First-principles data

PBEsol gives TaRe (Cmmm, #65) (remark: without LO-TO splitting) a top zone-centre optical mode of 208 cm⁻¹.
PBEsol gives hexagonal close-packed Mn (under 6 GPa) a crystal density of 9.011 g/cm^3, a mean NN distance of 2.420 angstrom and a d_min(Mn–any atom) of 2.420 angstrom. Experiment gives Mn (bcc) at ambient pressure a density of 7.43 g/cm³ (293 K).
r²SCAN+rVV10 predicts that Pt₆GeSi₂ (P31m, #157) has a mean density of states in a window of roughly ±0.2 eV centred on EF of 0.164 states/eV per atom.
PBE predicts that antiperovskite Cr₃GaN has a V/N of 11 Å³ per atom.
vdW-DF-C09 gives SrPbCl₄ (P4/nmm, #129) a softest optical mode frequency at q = 0 (negative if unstable) of -53.81 cm⁻¹.
r²SCAN predicts that HgZn2SeTe2 (P3m1) (+1.5% biaxial strain in the (10-10) plane) has a c-axis length of 10.75 angstrom, a crystal density of 6.287 g/cm^3, a mean NN distance of 2.597 angstrom, a minimum first-shell distance around Hg of 2.696 angstrom, a maximum distance from Hg to its first-shell neighbors of 2.838 angstrom and a perpendicular strain ε⊥ along the (101̄0) normal of -1.269 %.
LDA gives TlInClBr (P4mm, #99) (remark: doubtful) an electron effective mass of 0.16 m_0.
PET-OMat-S (machine-learned potential) predicts that Fe2CoPd2Ni (Amm2) (+3% uniaxial strain along [010]) has a V/N of 13 Å³ per atom.
r²SCAN gives RhNi₃CuAl₅ (P4mm, #99) a mean density of states in a window of roughly ±0.2 eV centred on EF of 0.343 states/eV per atom.
PBE predicts that Co₂PtPd (Cmmm, #65) (AFM stacking of FM (100) layers) has a mean density of states in a window of roughly ±0.4 eV centred on EF of 1.642 states/eV per atom and a max. atomic spin moment ms of 1.817 μB.
PBEsol predicts that SnSi2O6 (C2) has a V/N of 14 Å³ per atom.
PBEsol predicts that rocksalt SrS has a computed electronic band gap of 2.3 eV. Experimentally, it has a band gap of 4.3 eV (rock salt, indirect).
r²SCAN predicts that Zn₃V₂O₈ (Cmce, #64) (biaxial ε∥ = +2.4%, (100) plane) (remark: doubtful) has an electron effective mass of 3.58 m_0.
PET-OMat-S (machine-learned potential) gives CrMo₃N₂ (C2/m, #12) a V/N of 12 Å³ per atom.
PET-OMAD-S (machine-learned potential) gives LaY₃Pt₄Bi₄ (Cm, #8) a V/N of 25 Å³ per atom.
BLYP predicts that TaNb₅C₆ (R32, #155) (under 3 GPa) has a V/N of 12 Å³ per atom.
PBE predicts that Zn₂HfSnO₆ (R3, #146) has an electron effective mass of 0.28 m_0.
r²SCAN+rVV10 predicts that SnMoS₄ (P6̄m2, #187) (remark: doubtful: the gap is so narrow that the bands may be inverted) has a direction-averaged hole mass mh (harmonic mean) of 0.941 m_0.
r²SCAN+D3(BJ) predicts that TaNbC2 (R-3m) (-3% biaxial strain in the (0001) plane) has a mean density of states in a window of roughly ±0.2 eV centred on EF of 0.316 states/eV per atom, a Fermi velocity averaged over the Fermi surface of 8.078 10⁵ m/s, an E_strain of 42.85 meV atom⁻¹ and a mean in-plane stress (negative in compression) of -21.67 GPa.
PBE predicts that Al₃PAs₂ (Imm2, #44) (+2% uniaxial strain parallel to [100]) has a static dielectric constant ε0 of 11.
PBE0 gives AlCl₃ (C2/m, #12) (uniaxially strained by +1% along [010], zero transverse strain) a computed smallest direct gap of 7.409 eV.
rigid-ion Morse (force field) predicts that TiSi3O8 (Cmmm) has a V/N of 9 Å³ per atom.
GW (G₀W₀@PBEsol) gives wurtzite BN (-2.4% uniaxial strain parallel to [11̄00]) a computed electronic band gap of 6.5 eV. When unstrained BN (hexagonal, P63/mmc) is measured, the band gap is 5.8 eV (298 K).
r²SCAN gives TaVMoO₈ (P1, #1) (P1 configuration, 100% heteroatomic pairs) a crystal density of 5.121 g/cm^3, a mean NN distance of 1.765 angstrom, a cell parameter a of 5.445 angstrom, a cell parameter along the b axis of 5.446 angstrom and a c-axis length of 10.16 angstrom.